At the scattering in proportion to the density of states in r2SCAN with spin-orbit coupling level, lithium calcium arsenide (Li4CaAs2) [P6_3/mmc] (temperature: 600, doping: 20) shows a Seebeck coefficient with 10²⁰ electrons per cm³ at 600 K, with scattering in proportion to the density of states of -220 μV/K and a Seebeck coefficient with 10²⁰ holes per cm³ at 600 K, with scattering in proportion to the density of states of 85 μV/K.
At the Boltzmann transport with scattering in proportion to the density of states (r2SCAN's bands fitted to HSE06's, with spin-orbit coupling) level, KYTe2 [R-3m] (temperature: 600, bands: hse06, doping: 20) shows a Seebeck coefficient with 10²⁰ electrons per cm³ at 600 K, with scattering in proportion to the density of states of -182 μV/K and a Seebeck coefficient with 10²⁰ holes per cm³ at 600 K, with scattering in proportion to the density of states of 70 μV/K.
According to scattering in proportion to the density of states in r2SCAN with spin-orbit coupling, C1 F2 Y2 [R-3m] (temperature: 600, doping: 20) has a Seebeck coefficient with 10²⁰ electrons per cm³ at 600 K, with scattering in proportion to the density of states of -205 μV/K and a Seebeck coefficient with 10²⁰ holes per cm³ at 600 K, with scattering in proportion to the density of states of 407 μV/K.
According to scattering in proportion to the density of states in r2SCAN with spin-orbit coupling, SmH3 [I4/mmm] (temperature: 600, doping: 20) has a Seebeck coefficient with 10²⁰ electrons per cm³ at 600 K, with scattering in proportion to the density of states of -128 μV/K and a Seebeck coefficient with 10²⁰ holes per cm³ at 600 K, with scattering in proportion to the density of states of 138 μV/K.